Calculated properties

formula & space group & functional & remark & result \\
\hline
BiTeSe & #12 & r2SCAN + spin-orbit coupling & The undoped crystal's own electrons and holes change the coefficient by 10 μV/K or more up to 10¹⁹ per cm³ at 600 K and up to 10²⁰ at 900 K, and the second set's often at heavier doping and lower temperature too. Those values hang on the gap, and on giving electrons and holes the same relaxation time. r2SCAN usually makes a gap too narrow. HSE06 gives these bands a gap of 0.33 eV & electrical conductivity divided by relaxation time (undoped, third-best conducting axis, 300 K) 0.0075 ×10¹⁸ per Ω m s; electrical conductivity divided by relaxation time (undoped, third-best conducting axis, 600 K) 0.30 ×10¹⁸ per Ω m s; electrical conductivity divided by relaxation time (undoped, third-best conducting axis, 900 K) 1.4 ×10¹⁸ per Ω m s \\
HgGa4As4Se & R3m & r2SCAN + spin-orbit coupling & The undoped crystal's own electrons and holes change the coefficient by 10 μV/K or more up to 10¹⁸ per cm³ at 600 K and up to 10¹⁹ at 900 K, and the second set's often at heavier doping and lower temperature too. Those values, of which some even have their sign reversed, hang on the gap, and on giving electrons and holes the same relaxation time. r2SCAN usually makes a gap too narrow. HSE06 gives these bands a gap of 0.90 eV & σ/τ at zero doping and T = 300 K 7.9e-05 ×10¹⁸ per Ω m s; σ/τ at zero doping and T = 600 K 0.025 ×10¹⁸ per Ω m s; σ/τ at zero doping and T = 900 K 0.21 ×10¹⁸ per Ω m s \\
SeS (selenium monosulfide) & #1 & r2SCAN + spin-orbit coupling & - & intrinsic electrical conductivity in the most conductive direction divided by the relaxation time at 900 K 0.0013 ×10¹⁸ per Ω m s; undoped electrical conductivity normalised by relaxation time τ (second principal axis, 900 K) 0.00074 ×10¹⁸ per Ω m s; electrical conductivity divided by relaxation time (undoped, third-best conducting axis, 900 K) 0.00047 ×10¹⁸ per Ω m s \\
PdTeI2 & P-1 & r2SCAN + spin-orbit coupling & The undoped crystal's own electrons and holes change the coefficient by 10 μV/K or more up to 10¹⁸ per cm³ at 300 K, up to 10²⁰ at 600 K and up to 10²⁰ at 900 K, and the second set's often at heavier doping and lower temperature too. Those values, of which some even have their sign reversed, hang on the gap, and on giving electrons and holes the same relaxation time. r2SCAN usually makes a gap too narrow. HSE06 gives these bands a gap of 0.49 eV & electrical conductivity divided by relaxation time (undoped, third-best conducting axis, 300 K) 0.037 ×10¹⁸ per Ω m s; electrical conductivity divided by relaxation time (undoped, third-best conducting axis, 600 K) 0.53 ×10¹⁸ per Ω m s; electrical conductivity divided by relaxation time (undoped, third-best conducting axis, 900 K) 1.7 ×10¹⁸ per Ω m s \\
MgSnAsP & I212121 & r2SCAN + spin-orbit coupling & - & σ/τ at zero doping and T = 900 K 0.00097 ×10¹⁸ per Ω m s \\
Tl2Pt2O7 pyrochlore & - & r2SCAN + spin-orbit coupling & The undoped crystal's own electrons and holes change the coefficient by 10 μV/K or more up to 10¹⁹ per cm³ at 900 K, and the second set's often at heavier doping and lower temperature too. Those values hang on the gap, and on giving electrons and holes the same relaxation time. r2SCAN usually makes a gap too narrow. HSE06 gives these bands a gap of 1.70 eV & σ/τ at zero doping and T = 600 K 0.0010 ×10¹⁸ per Ω m s; σ/τ at zero doping and T = 900 K 0.031 ×10¹⁸ per Ω m s \\
AgCuTiTe3 & C2/m & HSE06 + spin-orbit coupling & - & intrinsic electrical conductivity in the most conductive direction divided by the relaxation time at 300 K 0.00093 ×10¹⁸ per Ω m s; intrinsic electrical conductivity in the most conductive direction divided by the relaxation time at 600 K 0.17 ×10¹⁸ per Ω m s; intrinsic electrical conductivity in the most conductive direction divided by the relaxation time at 900 K 1.2 ×10¹⁸ per Ω m s; undoped electrical conductivity normalised by relaxation time τ (second principal axis, 300 K) 0.00060 ×10¹⁸ per Ω m s; undoped electrical conductivity normalised by relaxation time τ (second principal axis, 600 K) 0.12 ×10¹⁸ per Ω m s; undoped electrical conductivity normalised by relaxation time τ (second principal axis, 900 K) 0.76 ×10¹⁸ per Ω m s \\
monoclinic ruthenium tetraphosphide & - & r2SCAN + spin-orbit coupling & The undoped crystal's own electrons and holes change the coefficient by 10 μV/K or more up to 10¹⁹ per cm³ at 900 K, and the second set's often at heavier doping and lower temperature too. Those values hang on the gap, and on giving electrons and holes the same relaxation time. r2SCAN usually makes a gap too narrow. HSE06 gives these bands a gap of 1.49 eV & intrinsic electrical conductivity in the most conductive direction divided by the relaxation time at 600 K 0.0029 ×10¹⁸ per Ω m s; intrinsic electrical conductivity in the most conductive direction divided by the relaxation time at 900 K 0.11 ×10¹⁸ per Ω m s; undoped electrical conductivity normalised by relaxation time τ (second principal axis, 600 K) 0.0024 ×10¹⁸ per Ω m s; undoped electrical conductivity normalised by relaxation time τ (second principal axis, 900 K) 0.092 ×10¹⁸ per Ω m s; electrical conductivity divided by relaxation time (undoped, third-best conducting axis, 600 K) 0.0015 ×10¹⁸ per Ω m s; electrical conductivity divided by relaxation time (undoped, third-best conducting axis, 900 K) 0.060 ×10¹⁸ per Ω m s \\